DFT results

Within r2SCAN+rVV10, the thorium monoselenide (100)/gold (100) interface is found to have an interfacial work of separation of 2.28 J m-2, a minimum atom–atom distance between film and substrate of 3.00 Å and a contact potential difference Φ(ThSe) − Φ(Au) of -2.43 eV.
Pbcn CaB2O4(101) on Ibam SiSe2(010) was studied in r2SCAN+rVV10 with HSE06 band edges, where its valence-band edge of CaB2O4 above that of SiSe2 equals -2.29 eV and its conduction-band edge of CaB2O4 above that of SiSe2 equals 2.28 eV.
Within r2SCAN+rVV10, the yttrium phosphide (100)/SiGe (110) interface is found to have a minimum atom–atom distance between film and substrate of 2.35 Å and an interfacial dipole of -0.882 eV.
Im-3m Li(100) on Fm-3m Ac(111) was studied in r2SCAN+rVV10, where its interfacial work of separation equals 1.04 J m-2, its minimum atom–atom distance between film and substrate equals 3.45 Å and its contact potential difference Φ(Li) − Φ(Ac) equals -0.109 eV.
gold (001)/zinc fluoride (110) was studied in r2SCAN+rVV10 (remark: this method failed a lab check: a work of adhesion's change between two substrates), where its interfacial work of separation equals 0.550 J m-2, its metal–substrate work of adhesion Wa (not exceeding 2σ_metal) equals 0.553 J m-2 and its contact angle (CA) equals 127 deg.
Within r2SCAN+rVV10 with HSE06 band edges, indium monoselenide (0001) [P-6m2] deposited on lead sulfide (100), fit 2 is found to have a valence-band edge of InSe above that of PbS of -1.12 eV and a conduction-band edge of InSe above that of PbS of -0.461 eV.
Fm-3m SrTe(100) on P3221 SiO2(01-11) was studied in r2SCAN+rVV10 with HSE06 band edges, where its valence-band edge of SrTe above that of SiO2 equals 3.79 eV and its conduction-band edge of SrTe above that of SiO2 equals -1.87 eV.
Within r2SCAN+rVV10, the sodium (110)/Nb3S4 (10-10) interface, fit 2 is found to have an interfacial work of separation of 1.23 J m-2, a minimum atom–atom distance between film and substrate of 2.68 Å and a contact potential difference Φ(Na) − Φ(Nb3S4) of -2.11 eV.
silver (111)/lanthanum oxyorthosilicate (−101) was studied in r2SCAN+rVV10, where its interfacial separation equals 2.16 Å.
Within r2SCAN+rVV10, Fm-3m ScN(100) on P63/mmc MoTe2(0001) is found to have an interfacial work of separation of 0.543 J m-2, a minimum atom–atom distance between film and substrate of 3.23 Å and an interfacial dipole of -0.384 eV.
Within r2SCAN+rVV10 with HSE06 band edges, silver (111) on LiC (101) (remark: this method failed a lab check: a barrier's change between two metals on one substrate) is found to have an electron injection barrier of 1.37 eV and a hole injection barrier of 3.28 eV.
Within r2SCAN+rVV10, I-42d AgAlTe2(101) on Pnma GeSe(001) is found to have an interfacial work of separation of 0.307 J m-2, a minimum atom–atom distance between film and substrate of 2.54 Å and an interfacial dipole of 0.164 eV.
Within r2SCAN+rVV10, the tantalum triselenide (10-1)/rhodium (111) interface is found to have an interfacial work of separation of 1.31 J m-2, a minimum atom–atom distance between film and substrate of 2.33 Å and a contact potential difference Φ(TaSe3) − Φ(Rh) of 0.0365 eV.
molybdenum (100) on aluminum antimonide (100), fit 2 was studied in r2SCAN+rVV10 with HSE06 band edges (remark: this method failed a lab check: a barrier's change between two metals on one substrate), where its electron injection barrier equals 1.24 eV and its hole injection barrier equals 0.313 eV.
Within r2SCAN+rVV10, I4/mmm SrGa4(112) on Pnnm RuSb2(010) is found to have a minimum atom–atom distance between film and substrate of 2.53 Å and an interfacial dipole of -0.893 eV.
indium monoselenide monolayer supported on gold (110) was studied in r2SCAN+rVV10 with HSE06 band edges (remark: this method failed a lab check: a barrier's change between two contacts, against spectra), where its electron injection barrier equals 0.304 eV and its hole injection barrier equals 2.11 eV.
Pm-3m AuZn(100) on Fm-3m Rb2TeCl6(100) was studied in r2SCAN+rVV10 (remark: this method failed a lab check: work of separation), where its interfacial work of separation equals 0.310 J m-2.
Within r2SCAN+rVV10, the cobalt distannide (101)/copper (100) interface is found to have an interfacial work of separation of 2.38 J m-2, a minimum atom–atom distance between film and substrate of 2.51 Å and a contact potential difference Φ(CoSn2) − Φ(Cu) of -0.233 eV.
P42/nmc ZrO2(001) on Fm-3m SrO(100), fit 2 was studied in r2SCAN+rVV10, where its interfacial work of separation equals 0.857 J m-2, its minimum atom–atom distance between film and substrate equals 1.96 Å and its interfacial dipole equals 1.82 eV.
Within HSE06 + spin-orbit coupling, the AlGaSb (Al content 75%)–InAlAs (In content 93.75%) heterointerface (substrate: GaSb(110)) is found to have a conduction-band edge of In0.9375Al0.0625As above that of Al0.75Ga0.25Sb of -1.36 eV, a valence-band edge of Al0.75Ga0.25Sb above that of In0.9375Al0.0625As of 0.358 eV, a theoretical band gap Eg of Al0.75Ga0.25Sb of 1.34 eV and a theoretical band gap Eg of In0.9375Al0.0625As of 0.334 eV.
Within r2SCAN+rVV10, P-6m2 WN(10-12) on Fd-3m Co3O4(100) is found to have a minimum atom–atom distance between film and substrate of 1.97 Å and an interfacial dipole of -1.16 eV.
Within r2SCAN+rVV10, P42/mnm IrO2(100) on R-3c LaAlO3(10-14) is found to have a minimum atom–atom distance between film and substrate of 1.90 Å and an interfacial dipole of 1.32 eV.
sodium bromide (100) deposited on aluminum antimonide (100), fit 2 was studied in r2SCAN+rVV10 with HSE06 band edges, where its valence-band edge of NaBr above that of AlSb equals -2.63 eV and its conduction-band edge of NaBr above that of AlSb equals 1.15 eV.
Within r2SCAN+rVV10 with HSE06 band edges, neodymium (0001) on sodium tetrafluoroaluminate (010) (remark: this method failed a lab check: a barrier's change between two metals on one substrate; 4f levels left out) is found to have an electron injection barrier of 0.868 eV and a hole injection barrier of 8.43 eV.